First-principles data

With RPBE//rev-vdW-DF2, we obtain for C6H6 adsorbed on Rh(100) (remark: the same calculation in rev-vdW-DF2 missed its lab check on binding energies) a ΔG of adsorption at 200 °C and a pressure of 10 Pa, harmonic adsorbate model of 0.03 eV, a ΔG of adsorption at 300 °C and a pressure of 10 Pa, harmonic adsorbate model of 0.28 eV and a ΔG of adsorption at 400 °C and a pressure of 10 Pa, harmonic adsorbate model of 0.54 eV.
With optB88-vdW//rev-vdW-DF2, we obtain for the Si-terminated HfSi(210) slab with SiH2F2 adsorbed (bulk axes b < c < a) (remark: the same calculation in rev-vdW-DF2 missed its lab check on binding energies; some starts fell apart, so it may be short-lived) a ΔG of adsorption at 200 °C and a pressure of 10 Pa, harmonic adsorbate model of -0.03 eV, a ΔG of adsorption at 300 °C and a pressure of 10 Pa, harmonic adsorbate model of 0.23 eV and a ΔG of adsorption at 400 °C and a pressure of 10 Pa, harmonic adsorbate model of 0.49 eV.
Calculations on HN(CH3)2 on Al-terminated D0₂₃-ZrAl3(110) with rev-vdW-DF2 (remark: this method missed its lab check on binding energies) yield a ΔG of adsorption at 200 °C and a pressure of 10 Pa, harmonic adsorbate model of 0.04 eV, a ΔG of adsorption at 300 °C and a pressure of 10 Pa, harmonic adsorbate model of 0.29 eV and a ΔG of adsorption at 400 °C and a pressure of 10 Pa, harmonic adsorbate model of 0.53 eV.
With rev-vdW-DF2, we obtain for the CF4/Ir(100) adsorption system (remark: this method missed its lab check on binding energies) a ΔG of adsorption at 200 °C and a pressure of 10 Pa, harmonic adsorbate model of 0.89 eV, a ΔG of adsorption at 300 °C and a pressure of 10 Pa, harmonic adsorbate model of 1.09 eV and a ΔG of adsorption at 400 °C and a pressure of 10 Pa, harmonic adsorbate model of 1.29 eV.
Calculations on CH3Cl adsorbed on θ-CuAl2(101) (Al/Cu-terminated) with r2SCAN+rVV10//rev-vdW-DF2 (remark: the same calculation in rev-vdW-DF2 missed its lab check on binding energies) yield a ΔG of adsorption at 200 °C and a pressure of 10 Pa, harmonic adsorbate model of 0.72 eV, a ΔG of adsorption at 300 °C and a pressure of 10 Pa, harmonic adsorbate model of 0.92 eV and a ΔG of adsorption at 400 °C and a pressure of 10 Pa, harmonic adsorbate model of 1.11 eV.
With rev-vdW-DF2, we obtain for Ni(PF3)4 adsorbed on the Si-terminated NiSi2(111) surface (remark: this method missed its lab check on binding energies) a ΔG of adsorption at 200 °C and a pressure of 10 Pa, harmonic adsorbate model of 0.83 eV, a ΔG of adsorption at 300 °C and a pressure of 10 Pa, harmonic adsorbate model of 1.09 eV and a ΔG of adsorption at 400 °C and a pressure of 10 Pa, harmonic adsorbate model of 1.35 eV.
Calculations on MoOBr on the Mo/Si-terminated (110) surface of tetragonal MoSi2 with r2SCAN+rVV10//rev-vdW-DF2 (remark: the same calculation in rev-vdW-DF2 missed its lab check on binding energies) yield a ΔG of adsorption at 200 °C and a pressure of 10 Pa, harmonic adsorbate model of -3.93 eV, a ΔG of adsorption at 300 °C and a pressure of 10 Pa, harmonic adsorbate model of -3.63 eV and a ΔG of adsorption at 400 °C and a pressure of 10 Pa, harmonic adsorbate model of -3.33 eV.
Calculations on CHCNH2 adsorbed on Co/Si-terminated CoSi2(110) with rev-vdW-DF2 (remark: this method missed its lab check on binding energies) yield a ΔG of adsorption at 200 °C and a pressure of 10 Pa, harmonic adsorbate model of -1.49 eV, a ΔG of adsorption at 300 °C and a pressure of 10 Pa, harmonic adsorbate model of -1.20 eV and a ΔG of adsorption at 400 °C and a pressure of 10 Pa, harmonic adsorbate model of -0.91 eV.
With optB88-vdW//rev-vdW-DF2, we obtain for Al(Me-amd)(CH3)2 adsorbed on Al/Ru-terminated RuAl(110) (Me-amd: N,N'-dimethylacetamidinate) (remark: the same calculation in rev-vdW-DF2 missed its lab check on binding energies; some starts fell apart, so it may be short-lived) a ΔG of adsorption at 200 °C and a pressure of 10 Pa, harmonic adsorbate model of -0.37 eV, a ΔG of adsorption at 300 °C and a pressure of 10 Pa, harmonic adsorbate model of -0.03 eV and a ΔG of adsorption at 400 °C and a pressure of 10 Pa, harmonic adsorbate model of 0.32 eV.
Calculations on CH3N(CH3)CHCH2 adsorbed on Al-terminated NiAl(100) with RPBE//rev-vdW-DF2 (remark: the same calculation in rev-vdW-DF2 missed its lab check on binding energies) yield a ΔG of adsorption at 200 °C and a pressure of 10 Pa, harmonic adsorbate model of 0.25 eV, a ΔG of adsorption at 300 °C and a pressure of 10 Pa, harmonic adsorbate model of 0.56 eV and a ΔG of adsorption at 400 °C and a pressure of 10 Pa, harmonic adsorbate model of 0.86 eV.
With r2SCAN+rVV10//rev-vdW-DF2, we obtain for CH3CH(CH3)NH2 adsorbate on Al/Cu-terminated η2-CuAl(001) slab (axes b < c < a) (remark: the same calculation in rev-vdW-DF2 missed its lab check on binding energies) a ΔG of adsorption at 200 °C and a pressure of 10 Pa, harmonic adsorbate model of -0.24 eV, a ΔG of adsorption at 300 °C and a pressure of 10 Pa, harmonic adsorbate model of 0.01 eV and a ΔG of adsorption at 400 °C and a pressure of 10 Pa, harmonic adsorbate model of 0.26 eV.
With rev-vdW-DF2, we obtain for HI(ads) on Ti5Si3(0001) with Si/Ti termination (remark: this method missed its lab check on binding energies; the program warned about an electronic state; some starts fell apart, so it may be short-lived) a ΔG of adsorption at 200 °C and a pressure of 10 Pa, harmonic adsorbate model of 0.22 eV, a ΔG of adsorption at 300 °C and a pressure of 10 Pa, harmonic adsorbate model of 0.44 eV and a ΔG of adsorption at 400 °C and a pressure of 10 Pa, harmonic adsorbate model of 0.66 eV.
Calculations on Sc(MeCp)3 adsorbed on Sc/Si-terminated ScSi(010) (axes c < a < b) with optB88-vdW//rev-vdW-DF2 (remark: the same calculation in rev-vdW-DF2 missed its lab check on binding energies; an adsorbed state has a lower form, perhaps behind a barrier) yield a ΔG of adsorption at 200 °C and a pressure of 10 Pa, harmonic adsorbate model of -0.54 eV, a ΔG of adsorption at 300 °C and a pressure of 10 Pa, harmonic adsorbate model of -0.20 eV and a ΔG of adsorption at 400 °C and a pressure of 10 Pa, harmonic adsorbate model of 0.12 eV.
With optB88-vdW//rev-vdW-DF2, we obtain for the CH2CNH/Pt(111) adsorption system (remark: the same calculation in rev-vdW-DF2 missed its lab check on binding energies) a ΔG of adsorption at 200 °C and a pressure of 10 Pa, harmonic adsorbate model of -0.45 eV, a ΔG of adsorption at 300 °C and a pressure of 10 Pa, harmonic adsorbate model of -0.16 eV and a ΔG of adsorption at 400 °C and a pressure of 10 Pa, harmonic adsorbate model of 0.13 eV.
With r2SCAN+rVV10//rev-vdW-DF2, we obtain for SiCl3N(CH3)2 adsorbed on Ni/Si-terminated NiSi(010) (axes b < a < c) (remark: the same calculation in rev-vdW-DF2 missed its lab check on binding energies) a ΔG of adsorption at 200 °C and a pressure of 10 Pa, harmonic adsorbate model of 0.57 eV, a ΔG of adsorption at 300 °C and a pressure of 10 Pa, harmonic adsorbate model of 0.83 eV and a ΔG of adsorption at 400 °C and a pressure of 10 Pa, harmonic adsorbate model of 1.10 eV.